Task: estimate the r²SCAN result for monoclinic ordered In0.25Al0.75Sb (Cm).
Answer: calculated band gap 1.25 eV

Q: What does HSE give for tetragonal Br2F2RbSc (P4/mmm)?
A: The volume is 25.5 Å³ per atom.

Task: estimate the HSE result for tetragonal K2MgS4Si (I-42m).
Answer: calculated band gap 4.76 eV

Q: What does GGA-PBEsol give for Ti2Cu3 (C2/m)?
A: The lowest optical phonon at the zone centre (negative if imaginary) is 132.7 cm⁻¹.